Computed values

Task: estimate the r²SCAN molecular dynamics result for one impact of a neutral 15 eV Ar atom on Cl-terminated Si₀.₅Ge₀.₅(100)-(2×1) (one Cl per dimer atom) (normal incidence at 0 K, aimed 0.1 Å off the highest Si, the path missing an Cl 1.9 Å above the top by 0.64 Å and a top-level Si by 0.10 Å, when the force on the projectile is largest) (remark: one trajectory, not a mean).
Answer: force on the bombarding species 20.0 eV/Å, d(projectile–nearest Cl) 1.83 Å, signed depth of the projectile from the uppermost host atom (positive downward) -3.40 Å and instantaneous projectile kinetic energy 5.13 eV

Task: estimate the r²SCAN molecular dynamics result for one impact of a neutral 25 eV Ar atom on β-Si₃N₄(0001) carrying 6.0 Si–H/nm² and 6.0 NH/nm² (incident at 0° to the surface normal, trajectory 0.10 Å from H (height 0.6 Å above the top) and 0.53 Å from N (depth 0.2 Å below the top), 0 K slab, snapshot at peak projectile force) (remark: one trajectory, not a mean).
Answer: force on the bombarding species 17.7 eV/Å, d(projectile–nearest H) 1.82 Å, signed depth of the projectile from the uppermost host atom (positive downward) -1.09 Å and instantaneous projectile kinetic energy 9.62 eV

Task: estimate the r²SCAN molecular dynamics result for one impact of a neutral 25 eV Ar atom on GaN(0001) with 75% of a monolayer of Cl, counted per top Ga atom (normal incidence (θ = 0°), target point 0.1 Å from the highest Ga atom, passing 1.78 Å from Cl 1.8 Å above the top and 1.85 Å from Cl 1.8 Å above the top, slab held at 0 K, at F_max on the projectile) (remark: one trajectory, not a mean).
Answer: force on the bombarding species 26.6 eV/Å, d(projectile–nearest Ga) 1.65 Å and signed depth of the projectile from the uppermost host atom (positive downward) -1.43 Å